At the r²SCAN level, Cl substituting for Sc at the Σ3 (112)[1-10] symmetric tilt grain boundary in L12 Al3Sc (0.61 at/nm² of solute) (remark: not checked against measurements) shows a segregation energy from the same sort of site in bulk Al3Sc (negative if bound) (most stable site) of -2.00 eV.